Computed values

the reaction Cu(iPr-amd)* + H* → Cu* + HiPr-amd* on Al-terminated θ-CuAl2(001) precovered with 16.4 H per nm², 1.83 nm² cell, HiPr-amd: N,N'-diisopropylacetamidine, iPr-amd: N,N'-diisopropylacetamidinate by optB88-vdW//rev-vdW-DF2 (remark: the same calculation in rev-vdW-DF2 missed its lab check on clean surfaces' barriers; the surface itself rearranges; the layer rearranges into a higher form than its reference, and a lower one may exist; the barrier may be too high, as the path starts above the reactants' lowest state; may include a further rebuilding of the surface; the barrier may be too low, as DFT didn't follow the whole path) → E$_{TS}$ − E$_{IS}$, with the reactants adsorbed separately as the initial state 2.54 eV
ScF$_{3}$ bulk (Pm-3m), etch reaction ScF3(s) + 3 H2O(g) → Sc(OH)3(g) + 3 HF(g) by HSE06-D3(BJ)//r2SCAN+rVV10 (remark: only r2SCAN+rVV10 has a lab check's verdict) → energy change of the overall reaction per etched atom 5.51 eV
gallium(III) arsenide, gallium-site osmium, most stable configuration of each charge state by HSE06 hybrid DFT (remark: the spin is unsure) → thermodynamic transition level ε(0/-1) relative to the valence band maximum at a hydrostatic volumetric strain of -1.5% 1.220 eV, charge transition level ε(0/-1) relative to the VBM at -2% biaxial strain in the (001) plane, most favorable defect orientation 1.176 eV, (0/-1) charge transition level above the VBM at -1% strain under uniaxial stress along [110], most favorable defect orientation 1.138 eV, (0/-1) charge transition level above the VBM at +1% strain under uniaxial stress along [110], most favorable defect orientation 1.198 eV
Fe monomer at a close-packed step on Rh(100) by r2SCAN+rVV10 (remark: this method missed its lab check on barriers; the program warned about an electronic state; the slab's magnetism may be an artefact) → terrace migration energy for hopping, upper terrace 0.958 eV, barrier to adatom hopping along the ascending step edge, on the lower terrace side 0.666 eV, activation energy for hopping down over the step edge, starting at the upper edge 1.344 eV, step-edge (Ehrlich–Schwoebel) barrier for interlayer hopping, descent saddle minus terrace saddle 0.534 eV, energy barrier for an adatom at the upper step edge to descend by exchange with a step-edge atom 1.071 eV, E$_{ES}$ (exchange), descent saddle relative to terrace saddle 0.260 eV